interstitial H in non-crystalline In-Ga oxide of metal ratio In:Ga = 2:1 (180-atom sample no. 5, Fermi level at the conduction band minimum, against ½H2) was studied in HISS (remark: a learned potential made the glass; not checked against measurements), where its formation energy at the most stable site in charge state +1 equals -0.87 eV and its energy of formation at the most favourable site (charge -1, only the hydride included at -1) equals 0.32 eV.